DFT results

Crystal  Case  Method  Remark  Result
rupture of the Si–N linkage of SiF₃–NHSi(NH₂)₃ (a molecular model of silicon nitride) by HF and H₃O⁺ acting together in water  3 further explicit waters, etchant at 1 mol/L, its parts already together, associative path  B3LYP-D4/C-PCM  this method missed its lab check; ωB97M-V's Si-N barriers are far below those from measured etch rates  Gibbs energy rise at 25 °C (between the two points that set ωB97M-V's barrier) 38.9 kJ/mol
clean Ge(100)-p(2×2) with buckled dimers  reaction Ti(NMe2)4 → Ti(NMe2)3* + NMe2* (dissociative adsorption), 1.28 nm² cell  HSE06-D3(BJ)//r²SCAN+rVV10  r2SCAN+rVV10 missed its lab check on barriers; a higher saddle may lie on the way; the saddle covers only a later part of the step; the saddle covers only part of the step  reverse barrier 0.54 eV